DFT results

(112̄0)-oriented Mn₃Co₄Ga surface in R3̄m, slab: large by learned potential, on a structure that it relaxed and DFT didn't -> adsorption energy of C by a learned potential, on a structure that it relaxed and DFT didn't 1.307 eV
(210)-oriented CrCoSi surface in Pnma, slab: large by learned potential, on a structure that it relaxed and DFT didn't -> adsorption energy of C by a learned potential, on a structure that it relaxed and DFT didn't 1.94 eV, adsorption energy of O by a learned potential, on a structure that it relaxed and DFT didn't -1.05 eV, adsorption energy of C less that of O by a learned potential, on a structure that it relaxed and DFT didn't 2.991 eV